Calculated properties

Within rev-vdW-DF2, the band of the Hf-O stretch of OH bonded to Hf (mixed with the bend of OH bonded to Hf; the 2nd highest in wavenumber of 3 such; one mode per cell) at the reacting site before the step Hf-O-H* + TiCl4 → Hf-O-TiCl3* + HCl (earlier: HfCl4 binds at O-H and loses Cl as HCl, then H2O replaces the grafted group's Cl with OH, releasing HCl (three times)) on hydroxylated α-cristobalite SiO2(101) (single silanols, 4.9 OH/nm²) (computational cell 1.6 nm² in area) (remark: not checked against measurements; less sure, as it couples to atoms that were held) is found to have an infrared intensity (per cell, field normal to the surface) of 0.7 km/mol.